| crystal | symmetry | theory | calculated band gap [eV] |
|---|---|---|---|
| Ba2DyBiO6 | Fm-3m | DFT-PBEsol | 0.00 |
| rhombohedral ordered HfGa$_{0.5}$Al$_{1.5}$ | No. 166 | HSE03 | 0.00 |